Simulation summary

Q: What does r²SCAN give for an O atom (bonded to 2 In and 1 Ga; to 1 In, 1 Ga and 1 Zn without the defect; 3.23 Å from the defect) at an O vacancy holding one H (charge +1; as H on metal; the missing O was bonded to 2 In and 2 Zn; nearest metals In at 2.2 Å, Zn at 2.3 Å, Zn at 3.2 Å, In at 3.3 Å and Ga at 3.5 Å) in a-InGaZnO₄ at a low density of 5.24 g/cm³ (remark: not checked against measurements; a learned potential made the glass; includes a lasting rearrangement of the glass; without the cell's charged background, about 0.2 eV higher per unit of positive charge; with the core hole its sign may differ)?
A: The initial-state O 1s binding-energy shift (relative to its element's mean in the defect-free film) is 0.06 eV and the initial-state O 1s binding-energy shift (relative to the same atom without the defect) is 0.02 eV.